DFT results

interstitial-type O defect near the boundary of non-crystalline HfO₂ on non-crystalline In₂O₃, 6.8 Å into amorphous In₂O₃ from interface 1, bonded to 1 In + 2 O at charge +2 and to 4 In at charge -2, EF at the VBM of amorphous In₂O₃, vs O₂ molecules; HSE (remark: one site in one model; the defect moves or rebonds away from this site; not checked against measurements); ΔHf (q = +1): -0.29 eV; ΔHf (q = 0): 0.85 eV
amorphous In-Ga-Zn-O (In:Ga:Zn = 3:1:2), Ga atom (bonded to 5 O; 2.49 Å from the defect) at an O vacancy with one H 2.8 Å away (charge -1; as H on metal; the missing O was bonded to 2 In, 1 Ga and 1 Zn; the metals nearest to the vacant site are In at 1.5 Å, In at 2.1 Å, Zn at 2.2 Å, Ga at 2.2 Å and Ga at 3.4 Å); r²SCAN (remark: such values missed their lab check; a learned potential made the glass; metals trap two of the electrons, and in HSE06 such forms are almost never as stable as charge +1); ⁷¹Ga C_Q: -23.6 MHz; EFG tensor asymmetry: 0.40
amorphous InGaZnO4 with 6.9 OH per nm², band of the twist of SiH2 bonded to two O (one mode per cell) at the reacting site after the step O-SiH2(NHtBu)* + H2O → O-SiH2(OH)* + tBuNH2 (earlier: SiH2(NHtBu)2 binds at O-H and loses NHtBu as tBuNH2), 1.2 nm² cell; r²SCAN+rVV10 (remark: such values missed their lab check in r2SCAN+rVV10; one small patch, and a learned potential made the glass; the product may have lower forms); harmonic frequency: 780 cm^-1; harmonic frequency ω of the deuterated analog (D for H): 586 cm^-1
reactant adduct in the vapor-phase ligand-exchange step Nb(C₂H₅)F₄ + Zn(C₂H₅)₂ → Nb(C₂H₅)₂F₃ + Zn(C₂H₅)F, singlet state; PW6B95-D3(BJ)//ωB97X-D3(BJ) (remark: not checked against measurements); enthalpy relative to the separated reactants at 298 K: -21.7 kJ mol⁻¹
molybdenite (MoS₂) (P6₃/mmc, No. 194), Au interstitial defect (Auᵢ); HSE (remark: a lower state may be missing; spin-orbit coupling matters here, and is left out; less sure for a partly filled d or f shell; a charge may not be stable; this method missed its lab check); transition level ε(0/−) measured from the VBM: 1.29 eV; transition level ε(0/−) measured down from the CBM: 0.06 eV
intergranular diffusion of Ti along the Σ9 (114)[1-10] symmetric tilt boundary in bcc Mo; GGA-PBEsol (remark: the same calculation in r2SCAN missed its lab check); energy barrier for migration along [1-10] of the pair formed by Ti on a Mo site and a Mo vacancy: 1.64 eV; energy barrier for migration along [22-1] of the pair formed by Ti on a Mo site and a Mo vacancy: 1.72 eV; Em(Ti_i) along [1-10], interstitial or interstitialcy: 1.13 eV; Em(Ti_i) along [22-1], interstitial or interstitialcy: 1.56 eV
amorphous In-Ga-Zn-O (In:Ga:Zn = 2:1:3), Zn atom (bonded to 4 O; 3.82 Å from the defect) (the higher in coupling of 2 such) at interstitial H (charge +1; as a hydroxyl; nearest metals Ga at 2.4 Å, In at 2.5 Å, Zn at 2.6 Å, Zn at 2.7 Å and In at 3.2 Å); r²SCAN (remark: such values missed their lab check; a learned potential made the glass; includes a lasting rearrangement of the glass); C_Q(⁶⁷Zn): 32.7 MHz; EFG tensor asymmetry: 0.55
Si-Cl cleavage reaction between the OH⁻ anion and halogen-etched silicon in aqueous media (cluster model: Si(SiH₃)₃-Cl), extra explicit waters: 4, etchant: 1 M, mechanism: associative; ωB97M-V/SMD//B3LYP-D4 (remark: this method missed its lab check); free energy of the pre-reaction complex with respect to the isolated reactants at 25 °C: 26.0 kJ mol⁻¹; ΔGIM relative to the sum of the isolated reactants (adduct intermediate, T = 25 °C): 12.2 kJ mol⁻¹; product-complex free energy at 25 °C, referenced to the free reactants: -79.0 kJ mol⁻¹